Calculated properties

Compound & Case & Method & Remark & Isotropic part of the zinc-67 hyperfine coupling [MHz] & Axial hyperfine parameter b(⁶⁷Zn) (where A∥ = a + 2b) [MHz] \\
\hline
ZnO & Cu–Na defect pair (Cu$_{Zn}$–Na$_{Zn}$), charge 0, spin 1, about Cs symmetry, nucleus: Zn with 4 O at 1.96 to 1.97 Å, 3.25 Å from the atom with the most spin, mean of 2 alike & PBEsol on HSE06 geometries & the isotropic part lacks core polarization & -3.61 & 0.73 \\